DFT results

Pca2₁ HfO2 with Al on 12.5% and Mo on 6.25% of the cation sites, fully relaxed, one Hf26Al4Mo2O64 special quasirandom structure (SQS), single-domain, x_1 along the long axis and x_3 along P, with P referenced to fluorite / r²SCAN+rVV10 / clamped-ion e33 0.49 C/m2 / piezoelectric tensor component e33, internal-displacement contribution -2.42 C/m2 / clamped-ion elastic constant C33 464 GPa